Simulation summary

Calculations on a two-dimensional crystal of ordered Hf0.5Ti0.5Se0.5S0.5Te with MACE-MPA-0 (machine-learned potential) yield a mean 2D Young's modulus of 49.27 N/m. With PBE+D3(BJ), we obtain for a two-dimensional crystal of BN (boron nitride) a mean 2D Young's modulus of 277.4 N/m. With PBEsol, we obtain for a two-dimensional crystal of MoS2 (molybdenum disulphide) a mean 2D Young's modulus of 133.8 N/m. Calculations on a two-dimensional crystal of Bi2Te3 (bismuth(III) telluride) with revPBE yield a mean 2D Young's modulus of 52.09 N/m. Calculations on a two-dimensional crystal of SnS2 (tin(IV) sulfide) with PET-OMAD-S (machine-learned potential) yield a mean 2D Young's modulus of 63.13 N/m. With PBE, we obtain for a two-dimensional crystal of STeW a mean 2D Young's modulus of 112.1 N/m. With PBE+D3(BJ), we obtain for a two-dimensional crystal of Sb (antimony) a mean 2D Young's modulus of 38.80 N/m. Calculations on a sheet of BiSbTe3 with PBEsol yield a mean 2D Young's modulus of 54.69 N/m. Calculations on a two-dimensional crystal of MoTe2 (molybdenum ditelluride) with PBE yield a mean 2D Young's modulus of 77.00 N/m. Calculations on a sheet of SnCdSeTe with PBE yield a mean 2D Young's modulus of 16.02 N/m. Calculations on a two-dimensional crystal of ordered InTe0.5Se0.5 with PBEsol yield a mean 2D Young's modulus of 45.91 N/m. Calculations on a two-dimensional crystal of CuBr (cuprous bromide) with PBEsol+D3 yield a mean 2D Young's modulus of 20.31 N/m.